{"compound": "Al(CH3)2Cl2 adsorbed on Al/Ni-terminated NiAl(110)", "method": "RPBE//rev-vdW-DF2", "remark": "the same calculation in rev-vdW-DF2 missed its lab check", "formation energy (against Al(s), CH4(g), HCl(g) and H2(g)) [eV]": -0.83}